Sn substituting for Ga in MgGaAlO4 [C2/m] (1 in 6) was studied in MACE-MPA-0+D3(BJ) (machine-learned potential), where its energy of substitution equals 2.3 eV.
The (1 0 0) surface of Sc2In2GaN5 [#12] (9.2 Å slab) was studied in r²SCAN, where its avg. NN distance rNN equals 2.122 angstrom, its slab thickness between the outermost nuclei equals 8.201 angstrom and its separation of the closest pair of atoms equals 1.884 angstrom.
Within MACE-MPA-0 (machine-learned potential), the neutral Al vacancy (V_Al) (site 2 of 3) in TiCo6Al5 [#65] (36-atom simulation cell, with respect to the elemental phases) is found to have an E_form of 3.3 eV.
Within PBEsol, Ba2OHI [#12] is found to have an electron effective mass of 1.12 m_0.
Within LDA, Si substituting for Te in NiAs-type MgTe [P63/mmc] (1 in 24) is found to have a net magnetic moment of the simulation cell (spin only) of 1.987 μ_B and a maximum local spin moment of 0.321 μ_B.
The (10-10) surface of La3Pd2NiSn3 [#189] (13.1 Å slab) was studied in r²SCAN, where its vacuum work function equals 2.7 eV.
Within optB86b-vdW, Ta2Ti3WRu6 [#71] (remark: doubtful: it includes the strain energy of another functional's geometry) is found to have a mixing energy relative to Ta5WRu6 and Ti5WRu6 in the Immm structure of 37.19 meV atom⁻¹.
A Hf atom occupying a Zr lattice site (Hf_Zr) in ZrMoAl6 [#123] (sublattice concentration 1/4) was studied in r²SCAN, where its energy of substitution equals 0.3 eV.
Within r²SCAN, a (11-20) surface slab of BaRhCu2 (thickness: approx. 8 Å, indexing: ordered cell, substitution: Pd for outermost Cu) is found to have a vacuum work function of 3.4 eV.
Within HSE06, Cu substituting for Al in β-Al2TiO5 [Cmcm] (1 in 12) (remark: doubtful) is found to have a computed largest Eg near the Fermi energy of 2.474 eV.
Within r²SCAN, a (110) surface slab of RuCuZn2 (thickness ≈ 8 Å, Ag substituted for the outermost Cu) is found to have a vacuum work function of 4.6 eV.
A Cs atom occupying a Ba lattice site (Cs_Ba) in BaC2 [#15] (12.5% Cs substitution) was studied in r2SCAN+D3(BJ)-ATM, where its net magnetic moment of the simulation cell (spin only) equals 0.997 μ_B and its maximum local spin moment equals 0.032 μ_B.
Ba2CuZn [#194] was studied in WC, where its volume equals 34 Å^3/atom.
Within PBEsol, the (10-10) surface of Hf3Cu4Si2 [#189] (5.4 Å slab) is found to have a γ_surf of 2.5 J m⁻².
Within vdW-DF3-opt2, a Zn atom occupying an Al lattice site (Zn_Al) in TiNi2Al [#194] (sublattice concentration 1/8) is found to have a density of states within about 0.4 eV of the Fermi energy of 0.702 states/eV per atom.
La2IrAg [#166] was studied in HSE06, where its average vF equals 4.717 10⁵ m/s.
The (110) surface of Sc4PS4 [I4/m] (17.3 Å film) was studied in HSEsol, where its computed Eg equals 0.0 eV.
Ge4SeTe3 [Cm] was studied in GW (G0W0 from r2SCAN), where its computed largest Eg near the Fermi energy equals 0.528 eV and its computed E_LUMO − E_HOMO equals 0.528 eV.
ZrUS2Se2 [Pmn21] was studied in r2SCAN+SOC, where its density of states within about 0.4 eV of the Fermi energy equals 0.387 states/eV per atom, its maximum local spin moment equals 1.972 μ_B and its magnitude of the largest atomic orbital magnetic moment equals 1.137 μ_B.
The (10-10) surface of Ti6GeSi2 [#189] (5.9 Å slab) was studied in r²SCAN, where its vacuum work function equals 4.1 eV.
Sc4AlAs3Se3 [#25] was studied in PBEsol, where its highest Gamma-point phonon wavenumber of the calculated cell equals 326.7 cm⁻¹ and its mixing energy relative to Al5As3Se3 and Sc5As3Se3 in the Pmm2 structure equals 2.479 meV atom⁻¹.
The (100) surface of Hf3AuGa3 [C2/m] (9.6 Å film) was studied in PBEsol, where its γ_surf equals 1.8 J m⁻².
Within vdW-DF, the neutral La vacancy (V_La) in BaLaBi [#139] (30-atom simulation cell, with respect to the elemental phases) (remark: doubtful: it includes the strain energy of another functional's geometry) is found to have an E_form of 0.4 eV.
A (010) surface slab of HfZr3Nb (≈14-Å-thick layer, indices in the ordered crystal's lattice basis) was studied in HSE06, where its computed Eg equals 0.0 eV.
Within r2SCAN+D3(BJ), the (10-10) surface of BaZrO3 [#167] (6.8 Å slab) is found to have an EA of 1.2 eV.
Within r²SCAN, the (1 1 0) surface of Ge2SbTe4 [#12] (3.9 Å slab) is found to have a vacuum work function of 4.8 eV.
A nanosheet of HfZrS2Te2 [#12] (2 monolayers) was studied in LDA, where its density of states within about 0.2 eV of the Fermi energy equals 0.147 states/eV per atom.
Within r²SCAN, Sc2Fe3Cu [P63/mmc] is found to have a density of states within about 0.4 eV of the Fermi energy of 0.813 states/eV per atom, a spin polarisation near the Fermi level of -46.46 % and a maximum local spin moment of 2.586 μ_B.
The (11-20) surface of HfTiNi2 [#166] (8.3 Å slab) was studied in r2SCAN+rVV10, where its γ_surf equals 2.3 J m⁻².
Within r²SCAN, a W atom occupying a Cr lattice site (W_Cr) in V4CrMn3 [#123] (sublattice concentration 1/4) is found to have an a of 2.874 angstrom, a c-axis lattice parameter of 11.55 angstrom, an average of the 8 shortest interatomic distances from the doping site of 2.548 angstrom and a relative variation of the volume per atom of 1.455 %.
Within HSE06, a Co atom occupying a Ni lattice site (Co_Ni) (8-fold site) in Hf2IrNi3Si4 [#115] (sublattice concentration 1/12) is found to have an energy of substitution of 0.2 eV.
Within LC-ωPBE, a Sn atom occupying a Nb lattice site (Sn_Nb) in cubic double perovskite Sr2AlNbO6 (sublattice concentration 1/4) (remark: doubtful) is found to have a maximum local spin moment of 0.069 μ_B.